DFT results

SevenNet-l3i5 (machine-learned potential) gives ordered PtGe0.5Sn0.5 [Pmmn, #59] a formation enthalpy of -0.51 eV atom⁻¹.
r²SCAN+D3(BJ) gives MgSb2F8 [C2/m, #12] a formation enthalpy of -2.84 eV atom⁻¹.
HSE06 gives ordered Cd0.6Zn0.4Se0.4Te0.6 [Imm2, #44] a formation enthalpy of -0.66 eV atom⁻¹.
HSE06 predicts that In2AlAs2Sb [Cm] (remark: doubtful: it includes the strain energy of another functional's geometry) has a formation enthalpy of -0.36 eV atom⁻¹.
MACE-MPA-0 (machine-learned potential) gives Sc8Se5S [Immm] a formation enthalpy of -1.36 eV atom⁻¹.
MACE-MPA-0 (machine-learned potential) gives HfS2 (hafnium disulfide) [Fd-3m, #227] a formation enthalpy of -1.57 eV atom⁻¹.
PBEsol gives PtCu5Zn6 [Immm] a formation enthalpy of -0.18 eV atom⁻¹.
PBEsol predicts that Ru2Co3Ni5Ag6 [P1, #1] has a formation enthalpy of 0.32 eV atom⁻¹.
r²SCAN gives Zr3Ni [Cmcm, #63] a formation enthalpy of -0.24 eV atom⁻¹.
BEEF-vdW gives ScZnIn [P6_3mc, #186] (remark: doubtful: it includes the strain energy of another functional's geometry) a formation enthalpy of -0.33 eV atom⁻¹.
PBEsol gives MgAlGaSnAs4 [I-4, #82] a formation enthalpy of -0.31 eV atom⁻¹.
PBEsol predicts that Cu2CdIn2Se5 [Cm, #8] has a formation enthalpy of -0.43 eV atom⁻¹.
RPA@r²SCAN gives HfTi2Si3 [C2, #5] a formation enthalpy of -0.69 eV atom⁻¹.
LDA predicts that SrOs2O6 [P-31m, #162] (remark: doubtful: it includes the strain energy of another functional's geometry) has a formation enthalpy of -1.79 eV atom⁻¹.
optB88-vdW gives VIr8 [I4/mmm, #139] (remark: doubtful: it includes the strain energy of another functional's geometry) a formation enthalpy of -0.19 eV atom⁻¹.
MACE-MPA-0+D3(BJ) (machine-learned potential) predicts that ordered HfS0.5Se1.5 [P2_1/m, #11] has a formation enthalpy of -1.46 eV atom⁻¹.